First-principles data

| Formula | Case | Theory | Remark | Result |
|---|---|---|---|---|
| gaseous RuCl2(OH) | name: dichloro(hydroxo)ruthenium | CCSD(T)//ωB97X-D3(BJ) | not checked against measurements; a ground state's spin is unsure | vertical ionization energy 9.48 eV; adiabatic IP 9.12 eV; vertical EA 2.56 eV; adiabatic electron affinity 3.12 eV |
| gaseous TeHF | name: fluorohydridotellurium | ωB97M-V//ωB97X-D3(BJ) | not checked against measurements | vertical ionization energy 9.20 eV; adiabatic IP 9.15 eV; vertical EA 0.51 eV; E(neutral) − E(anion) at the anion's equilibrium geometry 2.04 eV |
| gaseous OsO2F2 | name: difluorodioxoosmium | CCSD(T)//ωB97X-D3(BJ) | not checked against measurements | vertical ionization energy 10.76 eV; adiabatic IP 10.46 eV; vertical EA 2.00 eV; adiabatic electron affinity 3.07 eV; E(neutral) − E(anion) at the anion's equilibrium geometry 3.76 eV |
| gaseous NC4H8 | name: the neutral radical of the pyrrolidino ligand | CCSD(T)//ωB97X-D3(BJ) | not checked against measurements | vertical ionization energy 9.03 eV; ionization energy (adiabatic, cation rearranged) 5.22 eV; vertical EA 0.13 eV; E(neutral) − E(anion) at the anion's equilibrium geometry 0.85 eV |
| gaseous SeCl | name: selenium monochloride | B2GP-PLYP-D3(BJ)//ωB97X-D3(BJ) | not checked against measurements | vertical ionization energy 9.34 eV; adiabatic IP 9.27 eV; vertical EA 2.23 eV; E(neutral) − E(anion) at the anion's equilibrium geometry 2.46 eV |
| gaseous Mo(CF3)Cl5 | name: pentachloro(trifluoromethyl)molybdenum | B2GP-PLYP-D3(BJ)//ωB97X-D3(BJ) | not checked against measurements | vertical ionization energy 10.30 eV; ionization energy (adiabatic, cation rearranged) 7.38 eV; vertical EA 3.90 eV; adiabatic electron affinity 4.26 eV; E(neutral) − E(anion) at the anion's equilibrium geometry 4.32 eV |
| gaseous HfCp2Cl | name: chlorobis(cyclopentadienyl)hafnium | PBE0-D3(BJ)//ωB97X-D3(BJ) | not checked against measurements | vertical ionization energy 5.95 eV; adiabatic IP 5.90 eV; vertical EA 0.18 eV; adiabatic electron affinity 0.39 eV; E(neutral) − E(anion) at the anion's equilibrium geometry 0.50 eV |
| gaseous Al(CF3) | name: (trifluoromethyl)aluminium | ωB97M-V//ωB97X-D3(BJ) | - | vertical ionization energy 9.00 eV; adiabatic IP 8.62 eV |
| gaseous SiH3(iPr) | name: isopropylsilane | r2SCAN-D4//ωB97X-D3(BJ) | not checked against measurements | vertical ionization energy 9.98 eV; adiabatic IP 9.02 eV |
| gaseous GaBr3 | name: gallium tribromide | r2SCAN-D4//ωB97X-D3(BJ) | this method's mean absolute error is over its lab check's limit | vertical ionization energy 10.20 eV |
| gaseous SiMe(OMe)3 | name: trimethoxy(methyl)silane | r2SCAN-D4//ωB97X-D3(BJ) | not checked against measurements | vertical ionization energy 9.39 eV; adiabatic IP 8.94 eV |
| gaseous cod | name: 1,5-cyclooctadiene | B2GP-PLYP-D3(BJ)//ωB97X-D3(BJ) | - | vertical ionization energy 9.01 eV; adiabatic IP 8.52 eV |
| gaseous GeMe2I | name: iododimethylgermanium | CCSD(T)//ωB97X-D3(BJ) | not checked against measurements | vertical ionization energy 7.67 eV; adiabatic IP 6.78 eV; adiabatic electron affinity 2.27 eV |
| gaseous MoO2(OMe)2 | name: dimethoxodioxomolybdenum | CCSD(T)//ωB97X-D3(BJ) | not checked against measurements | vertical ionization energy 10.87 eV; adiabatic IP 10.30 eV; vertical EA -0.17 eV; adiabatic electron affinity 1.29 eV; E(neutral) − E(anion) at the anion's equilibrium geometry 2.10 eV |
| gaseous Si(nBu)Cl2 | name: butyldichlorosilicon | ωB97M-V//ωB97X-D3(BJ) | not checked against measurements | vertical ionization energy 8.00 eV; adiabatic IP 6.63 eV; vertical EA 1.34 eV; E(neutral) − E(anion) at the anion's equilibrium geometry 3.00 eV |
| gaseous IrMe2 | name: dimethyliridium | ωB97M-V//ωB97X-D3(BJ) | not checked against measurements | vertical ionization energy 7.96 eV; adiabatic IP 7.90 eV; vertical EA 0.78 eV |
| gaseous Cu(OH)2 | name: dihydroxocopper | B2GP-PLYP-D3(BJ)//ωB97X-D3(BJ) | not checked against measurements | vertical ionization energy 10.01 eV; adiabatic IP 9.83 eV |
| gaseous SiF2(OiPr) | name: difluoro(isopropoxo)silicon | ωB97M-V//ωB97X-D3(BJ) | not checked against measurements | vertical ionization energy 9.06 eV; adiabatic IP 7.45 eV; vertical EA 1.26 eV; adiabatic electron affinity 2.20 eV; E(neutral) − E(anion) at the anion's equilibrium geometry 3.04 eV |
| gaseous RhF2(OH) | name: difluoro(hydroxo)rhodium | PBE0-D3(BJ)//ωB97X-D3(BJ) | not checked against measurements | vertical ionization energy 10.77 eV; vertical EA 2.44 eV; adiabatic electron affinity 2.90 eV; E(neutral) − E(anion) at the anion's equilibrium geometry 3.39 eV |
| gaseous In(MeCp)Me2 | name: dimethyl(methylcyclopentadienyl)indium | B2GP-PLYP-D3(BJ)//ωB97X-D3(BJ) | not checked against measurements | vertical ionization energy 7.76 eV; adiabatic IP 7.18 eV; adiabatic EA (anion rearranges during geometry optimization) 0.50 eV; anion VDE (rearranged anion structure) 1.38 eV |
| gaseous HfF4(NHMe2) | name: (dimethylamine)tetrafluorohafnium | r2SCAN-D4//ωB97X-D3(BJ) | not checked against measurements | vertical ionization energy 10.75 eV; adiabatic ionization energy (AIE) with the cation as a loose complex of fragments 8.74 eV |
| gaseous Ni(CO)2(NH3) | name: amminedicarbonylnickel | CCSD(T)//ωB97X-D3(BJ) | not checked against measurements; a large triples correction | vertical ionization energy 7.44 eV; adiabatic IP 7.00 eV |
| gaseous MoHF3 | name: trifluorohydridomolybdenum | B2GP-PLYP-D3(BJ)//ωB97X-D3(BJ) | not checked against measurements | vertical ionization energy 9.83 eV; adiabatic IP 9.50 eV; vertical EA 0.45 eV; adiabatic electron affinity 1.43 eV; E(neutral) − E(anion) at the anion's equilibrium geometry 2.51 eV |
| gaseous YCl2(OMe) | name: dichloro(methoxo)yttrium | CCSD(T)//ωB97X-D3(BJ) | not checked against measurements | vertical ionization energy 10.74 eV; adiabatic IP 9.94 eV; vertical EA 0.94 eV; adiabatic electron affinity 1.12 eV; E(neutral) − E(anion) at the anion's equilibrium geometry 1.33 eV |
| gaseous TiCl3(NMe2) | name: trichloro(dimethylamido)titanium | PBE0-D3(BJ)//ωB97X-D3(BJ) | not checked against measurements | vertical ionization energy 9.21 eV; adiabatic IP 8.59 eV; vertical EA 1.56 eV; adiabatic electron affinity 2.11 eV; E(neutral) − E(anion) at the anion's equilibrium geometry 2.51 eV |
| gaseous NbOCl | name: chlorooxoniobium | PBE0-D3(BJ)//ωB97X-D3(BJ) | not checked against measurements | vertical ionization energy 8.08 eV; adiabatic IP 7.93 eV; vertical EA 1.49 eV; adiabatic electron affinity 1.68 eV; E(neutral) − E(anion) at the anion's equilibrium geometry 1.86 eV |
| gaseous Si(NCO)4 | name: tetrakis(isocyanato)silane | B2GP-PLYP-D3(BJ)//ωB97X-D3(BJ) | not checked against measurements | vertical ionization energy 11.27 eV; adiabatic IP 10.89 eV; adiabatic electron affinity 0.46 eV; E(neutral) − E(anion) at the anion's equilibrium geometry 2.40 eV |
| gaseous SiH(NCO) | name: hydrido(isocyanato)silicon | PBE0-D3(BJ)//ωB97X-D3(BJ) | not checked against measurements | vertical ionization energy 9.01 eV; adiabatic IP 8.67 eV; vertical EA 1.16 eV; adiabatic electron affinity 1.33 eV; E(neutral) − E(anion) at the anion's equilibrium geometry 1.49 eV |
| gaseous TaF5(PH3) | name: pentafluoro(phosphine)tantalum | PBE0-D3(BJ)//ωB97X-D3(BJ) | not checked against measurements | vertical ionization energy 11.78 eV; adiabatic ionization energy (AIE) with the cation as a loose complex of fragments 9.71 eV; vertical EA 0.31 eV; adiabatic electron affinity 0.87 eV; E(neutral) − E(anion) at the anion's equilibrium geometry 1.73 eV |
| gaseous GeCl3(dmae) | name: trichloro(2-dimethylaminoethoxy)germane | ωB97M-V//ωB97X-D3(BJ) | not checked against measurements | vertical ionization energy 10.26 eV; ionization energy (adiabatic, cation rearranged) 7.81 eV; adiabatic EA (anion rearranges during geometry optimization) 1.54 eV; anion VDE (rearranged anion structure) 3.11 eV |
| gaseous Sb(vinyl)Cl2 | name: dichloro(vinyl)antimony | ωB97M-V//ωB97X-D3(BJ) | not checked against measurements | vertical ionization energy 9.73 eV; adiabatic IP 9.28 eV; vertical EA 0.15 eV; adiabatic electron affinity 1.75 eV; E(neutral) − E(anion) at the anion's equilibrium geometry 3.34 eV |
| gaseous TeH(OEt) | name: ethoxohydridotellurium | CCSD(T)//ωB97X-D3(BJ) | not checked against measurements | vertical ionization energy 8.54 eV; adiabatic IP 8.24 eV; adiabatic electron affinity 0.69 eV; E(neutral) − E(anion) at the anion's equilibrium geometry 1.55 eV |